Simulation summary

V3SnN [Pm-3m]
functional: r2SCAN
remark: without LO-TO splitting
highest Γ-point phonon frequency: 617 cm⁻¹

monoclinic Ge7 Si1 [#8], +2.25% [100]/[010] shear strain
functional: MACE-MPA-0 (machine-learned potential)
remark: without LO-TO splitting
highest Γ-point phonon frequency: 344 cm⁻¹